Calculated properties

Calculations on F on C's site next to vanadium (V, which isn't a vacancy) on Si's site in 4H-SiC (P63mc) (4H polytype, charge +2, spin 1, on the hexagonal site of C and the quasi-cubic site of Si, about C1 symmetry, nucleus: C with 3 Si at 1.86 to 1.87 Å and 1 V at 2.03 Å, 2.03 Å from the atom with the most spin) with r2SCAN on HSE06 geometries yield an integrated spin magnetization in the atom's Voronoi volume of -0.007 electrons.
Calculations on a vacancy of O next to a vacancy of O in monoclinic HfO2 (P21/c) (on the O site with 3 Hf neighbours at a mean 2.08 Å and the O site with 3 Hf neighbours at a mean 2.08 Å, net spin 1 μB at charge +3 and 0 μB at charge +2) with r2SCAN (remark: the pair isn't bound at some charges; such barriers missed their lab check, and real ones can be far lower) yield a Marcus barrier for electron capture in charge state +3 of 0.36 eV.
With r2SCAN on HSE06 geometries, we obtain for Ru substituting for Ga in gallium mononitride (charge +2, spin 1/2, about Cs symmetry, nucleus: N with 1 Ru at 1.93 Å and 3 Ga at 2.02 to 2.03 Å, 1.93 Å from the atom with the most spin) (remark: in a test radical the isotropic part was over 25% off the all-electron value) an isotropic hyperfine parameter A_iso of ¹⁴N of 3.66 MHz and a nitrogen-14 anisotropic hyperfine parameter (A∥ − a)/2 of 4.14 MHz.
Calculations on BCl3 on the α-Al2O3(1-102) facet, hydroxylated with 4.1 terminal and 4.1 bridging OH per nm² (coverage 0.82 × 10¹⁴ cm⁻², molecular state) with r2SCAN+rVV10 yield an energy cost of deforming the surface to its adsorbed geometry of 1.06 eV, a molecular deformation energy on adsorption of 1.71 eV, an adsorbate-surface interaction energy E_int at the adsorbed geometry of -4.66 eV, a change in nonlocal dispersion energy on adsorption of -0.37 eV, a change in zero-point energy upon adsorption of 0.04 eV and a highest harmonic vibrational frequency of the adsorbate of 1031 1/cm.
Calculations on the gas-phase addition Mo((CH3)3CN)2Cl2 + SiH2Cl2 → Mo(SiH2ClNC(CH3)3)((CH3)3CN)Cl3 with ωB97M-V//ωB97X-D3(BJ) yield a transmission coefficient κ (Eckart tunneling, highest TS, 100 °C) of 1, a transmission coefficient κ (Eckart tunneling, highest TS, 200 °C) of 1, a transmission coefficient κ (Eckart tunneling, highest TS, 300 °C) of 1 and a transmission coefficient κ (Eckart tunneling, highest TS, 400 °C) of 1.
Calculations on a short-circuited TiN(111)/Hf0.5Zr0.5O2(001)/TiN(111) capacitor with a polar Pca2_1 film and Ti-terminated electrodes (8 cation planes thick, ordered alloy, rock-salt TiN strained to fit the film, abrupt single-domain model, polarization counted from cubic fluorite, with 1 O added for each outermost cation at its top interface) with r2SCAN+rVV10 (remark: not checked against measurements; a band edge is near the Fermi level in r2SCAN+rVV10, so carriers may spill into the film; electrons in the film probably pin an interface's barrier; such voltages were far off in lab checks, mostly with the wrong sign) yield a V_built-in (top-electrode minus bottom-electrode electron barrier, zero electric displacement) of 0.35 V.
Calculations on an ordered monolayer of the phosphonic acid C6H6F9O3P (R-PO(OH)2 → RPO3H* + H*, R = 1H,1H,2H,2H-perfluorohexyl, H* on a surface anion) on clean (10-10) facet of AlN (surface density 3.24 molecules per nm², 1 in each cell) with rev-vdW-DF2 (remark: this kind of calculation missed its lab check; protons moved, so the layer isn't quite the equation's product) yield a ML thickness (top atom of uncoated substrate to top atom of film, leaving out H) of 9.8 angstrom.
With PBE0-D3(BJ)/SMD//B3LYP-D4, we obtain for the aqueous cleavage of the Si-H bond of SiH(CH3)2-H (a cluster model of hydrogen-rich SiC or SiCO) by OH⁻ (3 further explicit waters, etchant at 1 mol/L, associative path) (remark: this method missed its lab check; in ωB97M-V/SMD it lies below a neighboring minimum, so is no barrier from that side) a free energy of the H-transfer transition state TS3 relative to the isolated reactants at 25 °C of 34.1 kJ mol⁻¹.
Calculations on Mg_3 cluster on TiN(111) with O at 100% of the next-layer N sites (unreacted with the surface) with RPBE (remark: the same calculation in r2SCAN+rVV10 missed its lab check; an idealized termination) yield an E(heaped or upright) − E(flat-lying) of 1.14 eV.
With r2SCAN with HSE06 band edges, we obtain for an Ag interstitial in α-calcium difluoride (remark: a lower state may be missing; the guest may have taken a host atom's site; a further charge may be stable) a lowest charge state that is stable of -1 e.
With B3LYP-D4/C-PCM, we obtain for the second transition state in the aqueous cleavage of the Si-O bond of SiH(GeH3)2-OH (a cluster model of SiGe) by HF2⁻ (3 further explicit waters, etchant at 1 mol/L, associative path; at this point: Si-O breaks and 2 H transfers) an interatomic distance r(Si-O) for the bond to the departing group of 1.967 angstrom and an imaginary frequency magnitude of 602 1/cm.
With LDA on r2SCAN+rVV10 geometries, we obtain for a metal-ferroelectric-metal stack of (001)-oriented Pca2_1 HfO2 and Si-terminated WSi2(001) at zero bias (8 cation planes thick, tetragonal WSi2 strained to fit the film, abrupt single-domain model, polarization counted from cubic fluorite) (remark: the same calculation in r2SCAN+rVV10 missed its lab check; includes any change in the interface's bonding) a switching-induced shift of the electron injection barrier (P away from minus toward the electrode) of -0.91 eV.
Calculations on SiHCl3 on the Si-terminated PtSi(011) surface (axes b < a < c) with a precoverage of 17.7 Pt per nm² (lateral cell area: 1.58 nm²) with rev-vdW-DF2 (remark: this method missed its lab check on clean surfaces; an adsorbed state may be short-lived; it may split as it lands) yield a binding energy to the surface (negative if bound) of -0.65 eV.
With rev-vdW-DF2, we obtain for the band of the antisymmetric N-C stretch of CH3 bonded to N (mixed with the antisymmetric Si-O stretch of O bonded to two Si; the lower in wavenumber of 2 such; one mode per cell) at the reacting site after the step O-H* + SiMe2(NMe2)2 → O-SiMe(NMe2)2* + CH4 on amorphous SiO2 surface model (OH coverage = 4.1 nm⁻²) (A_cell = 1.5 nm²) (remark: not checked against measurements; one small patch, and a learned potential made the glass; the product may have lower forms) an out-of-plane IR intensity per cell of 200 km/mol.
With PBE0-D3(BJ) on a saddle from the learned potential OrbMol-v2, we obtain for the gas-phase ligand exchange PtH(CH3)(cod) + AlH3 → PtH2(cod) + AlH2(CH3) (cod: 1,5-cyclooctadiene) (remark: not checked against measurements; DFT didn't confirm this saddle) a transition-state energy without ZPE or thermal corrections vs. the free reactants (singlet route, step 2 of 2) of -100.2 kJ mol⁻¹.
Calculations on the Si vacancy adjacent to P substituting for Si in zirconium(IV) silicate (I4_1/amd, no. 141) (charge-state-specific ground-state geometry) with r2SCAN (remark: the supercell may bias an open shell's anisotropy; not checked against measurements) yield a P_min (q = 0), lowest principal value of the elastic dipole tensor Pij (P > 0 for expansion) of 1.8 eV, an intermediate principal elastic dipole component, charge 0 (sign convention: positive = expansive) of 2.6 eV and a P1 in the 0 charge state (elastic dipole principal values ordered P1 ≥ P2 ≥ P3, positive for dilatation of the crystal) of 11.4 eV.
With a collision-limit estimate on ωB97M(2)//PBE0-D3(BJ), we obtain for the gas-phase reaction Ir(C5Me5)(chd) → Ir(chd) + C5Me5 (chd: 1,3-cyclohexadiene) (remark: not checked against measurements) a log10 k∞ (s⁻¹), upper bound, 200 °C of -41.1, a log10 k∞ (s⁻¹), upper bound, 300 °C of -30.3 and a log10 k∞ (s⁻¹), upper bound, 400 °C of -22.7.
With LAK on r2SCAN geometries, we obtain for an O atom (bonded to 2 In, 1 Ga and 1 Zn; 3.32 Å from the defect) at interstitial H (charge +1; as a hydroxyl; nearest metals In at 2.7 Å, In at 2.8 Å, Zn at 2.8 Å, Zn at 2.8 Å and Ga at 3.1 Å) in amorphous indium gallium zinc oxide with an atomic ratio of In:Ga:Zn = 2:1:3 (remark: such values missed their lab check; a learned potential made the glass; includes a lasting rearrangement of the glass) a ¹⁷O C_Q of -2.00 MHz.
With r2SCAN+rVV10//rev-vdW-DF2, we obtain for HCHO adsorbed on Ru(0001) precovered with 3.1 Me-amd per nm² (1.59 nm² cell, Me-amd: N,N'-dimethylacetamidinate) (remark: the same calculation in rev-vdW-DF2 missed its lab check on clean surfaces; the clean surface's cell may differ in width) a change in E_ads with respect to the pristine surface (positive = less strongly bound) of 0.17 eV.
With HSE06, we obtain for Zn substituting for Ga adjacent to Si substituting for Ga in monoclinic gallia (charge +1, spin 1/2, on the Ga site with 4 O at a mean 1.84 Å and the Ga site with 4 O at a mean 1.84 Å, about C1 symmetry, nucleus: Ga with 6 O at 1.93 to 2.07 Å, 2.03 Å from the atom with the most spin) (remark: the isotropic part lacks core polarization) an isotropic hyperfine parameter a(⁶⁹Ga) of -48.9 MHz and a b(⁶⁹Ga) (axial hf term, A∥ = a + 2b) of -0.18 MHz.
With RPBE//r2SCAN+rVV10, we obtain for the removal of one surface atom as CCl4(g) on bare 2×1-reconstructed diamond(100), dimers symmetric, following chlorine adsorption to 4.0 × 10¹⁴ cm⁻² (A = 1.01 nm² per surface cell) (remark: not checked against measurements; an upper bound; its electronic state is in doubt; r2SCAN+rVV10's magnetism here may be an artefact) a removal energy at the easiest site found, with any ligands taken from the surface of 8.35 eV.
With HSE06 on r2SCAN geometries, we obtain for a Ga atom (bonded to 5 O at 1.85 to 2.24 Å) in amorphous oxide of Ga and Zn in the atomic ratio 2:1 (pristine, quenched model 6) (remark: such values missed their lab check; a learned potential made the glass) a ⁷¹Ga NMR quadrupolar coupling parameter C_Q of -15.1 MHz.
With rev-vdW-DF2, we obtain for the reaction Hf(CpH)(NH2)* → Hf(CpH)* + NH2* on Hf/N-terminated HfN(100) (remark: this method puts whole depositions too far uphill) an energy change of the surface reaction, each species adsorbed on its own of 1.05 eV.
Calculations on the Al_N substitution in the TiN(001)/amorphous ZrO2/TiN(001) sandwich containing 5.2 extra O per nm² (1.8 Å from the electrode's outermost atomic layer at interface 1, bonded to 5 Ti, 8.6×10¹³ cm⁻²) with HSE06 (remark: one site in one model; the defect moves or rebonds away from this site; includes another atom's leaving its site; includes a wider rearrangement of the stack; only its sign was checked against measurements) yield a ΔΦB,n (> 0 when the effective work function increases) of -0.97 eV.